First-principles data

formula & space group & case & functional & remark & result \\
\hline
Ga1 Zn1 Zr4 & P4/mcc & neutral zirconium antisite on the zinc site, 24-atom host supercell, chemical potentials taken from the elemental phases & DFT (r2SCAN) & - & energy of formation 1.07 eV \\
Au4 Hf3 Ti1 & Fmm2 & - & DFT (r2SCAN) & doubtful: two programs disagree under PBEsol & mean nearest-neighbour distance 2.857 Å; lattice parameter a 6.501 Å; lattice constant b 9.354 Å; c 9.849 Å \\
Ge1 Si9 Sn2 & P1 & neutral tin self-interstitial, 24-atom host supercell, chemical potentials taken from the elemental phases & hybrid DFT (HSE06) & doubtful: it includes the strain energy of another functional's geometry & energy of formation 4.26 eV \\
As2Te3 & - & sheet & DFT (r2SCAN) & - & EA 4.31 eV \\
Ge1 Si2 Sn1 & Pmm2 & neutral tin antisite on the silicon site (site 2 of 4), simulation box of 32 atoms & DFT (r2SCAN) & - & DOS within ~0.4 eV of E$_{F}$ 0.075 states/eV per atom \\
Cu4 Pt5 W1 & P4/mmm & - & hybrid DFT (HSE06) & - & DOS within ~0.2 eV of E$_{F}$ 0.409 states/eV per atom \\
Mn1 Ni1 P1 & P4/nmm & - & DFT (r2SCAN) & - & net magnetization 1.27 μB/atom \\
Al4 Co5 Ti1 & P4/mmm & - & DFT (PBEsol) & - & incompressibility 192 GPa \\
MnFe6Pt3Ni4 & P4mm & - & DFT (r2SCAN) & - & lattice parameter a 2.676 Å; c 24.64 Å \\
B2 PdIn & - & - & vdW-DF2 & - & DOS within ~0.4 eV of E$_{F}$ 0.375 states/eV per atom \\
Al1 Si2 Zr2 & - & film, in (100) orientation,, approximately 8 Å thick, indexed in the ordered unit cell, with Ga on the outermost Al sites & PBEsol+D3(BJ)-ATM & - & work function φ 4.17 eV \\
Ti5MoMn6 & Immm & (001) surface, 6.2 Å film & DFT (PBEsol) & - & DOS within ~0.2 eV of E$_{F}$ 1.167 states/eV per atom; spin polarization near E$_{F}$ -37.82 %; largest atomic spin magnetic moment 1.829 μ_B \\
As1 Au2 Ba4 P1 & P2/m & neutral arsenic vacancy, simulation box of 32 atoms & DFT (r2SCAN) & - & average outward displacement of the defect's nearest neighbors 0.140 Å; largest displacement of a host atom 0.169 Å \\
Hf1 Se6 Ti1 V1 & Cm & 2D sheet, 1 ML & rVV10 & - & net magnetization 0.14 μB/atom \\
Nb5 W3 & P4/mmm & neutral tungsten vacancy (site 1 of 2), 32-atom host supercell, Nb-rich regime & r2SCAN+SOC & doubtful: it includes the strain energy of another functional's geometry & energy of formation 2.66 eV \\
corundum-type divanadium trioxide & R-3c & carbon substitutional on oxygen, 1 out of 24 & rMS-RPBEl & - & DOS within ~0.4 eV of E$_{F}$ 0.424 states/eV per atom; spin polarization near E$_{F}$ 96.29 %; total magnetic moment per cell 30 μ_B; largest atomic spin magnetic moment 1.925 μ_B \\
Ta5 W1 & P4/mmm & (110) surface, 9.2 Å thick layer & r2SCAN+SOC & doubtful: it includes the strain energy of another functional's geometry & E$_{surf}$ 2.69 J/m^2 \\
InAl2P2As & I-4m2 & - & SevenNet-l3i5 (machine-learned potential) & - & incompressibility 69 GPa \\
C1 N1 O1 Ti6 & P4$_{2}$nm & - & HSE12s & - & atomic volume 12.2 A^3/atom \\
Sr3PdP4 & Immm & (100) surface, 11.5 Å film & r2SCAN+SOC & - & work function φ 3.48 eV \\
Al3 Pt2 & C2/m & - & hybrid DFT (HSE06) & - & calculated electronic band gap 0.00 eV \\
BSF & Amm2 & Br substituting for S, 1 in 8 & r2SCAN+rVV10 & doubtful: the moment doesn't fit the electron count, so bands are partly filled on this k-mesh & calculated widest band gap in the vicinity of the Fermi level 2.486 eV; calculated highest occupied to lowest unoccupied eigenvalue gap 0.000 eV \\
Ag4 Au4 Pt1 & I4/mmm & - & r2SCAN+D3(BJ)-ATM & - & atomic volume 16.9 A^3/atom \\
C4 Cr1 Ti3 & R-3m & tantalum substitutional on titanium (site 2 of 2), 1 out of 12 & PET-OMat-S (machine-learned potential) & - & substitution energy 0.05 eV \\
Al2S2Se & I41md & - & DFT (LDA) & - & ΔH$_{f}$ -1.04 eV atom⁻¹ \\
Al1 Ir2 Zn1 & - & film, in (110) orientation,, thickness ≈ 13 Å, Cu substituted for the outermost Ir & vdW-DF-C09 & - & work function φ 4.63 eV \\
C2 Nb1 V2 & R-3m & - & SevenNet-0 (machine-learned potential) & without LO-TO splitting & highest phonon wavenumber at q = 0 (without LO–TO splitting) 537 1/cm \\
Au9In3BiSb2 & R3 & - & DFT (PBEsol) & - & calculated electronic band gap 0.00 eV \\
Cu1 Pt2 Zn1 & R-3m & - & HSEsol & - & DOS within ~0.4 eV of E$_{F}$ 0.377 states/eV per atom \\
In1 Pd2 Sn1 Sr1 & - & film, in (100) orientation,, approximately 9 Å thick, indexed in the ordered unit cell, with Si on the outermost Sn sites & vdW-DF2 & - & work function φ 3.99 eV \\
As3 In7 P4 & Cm & neutral indium vacancy (site 1 of 7), 42-atom host supercell, chemical potentials taken from the elemental phases & SevenNet-0 (machine-learned potential) & - & energy of formation 2.05 eV \\
As1 Se2 & C2 & 2D sheet, 1 ML & DFT (r2SCAN) & - & EA 3.43 eV \\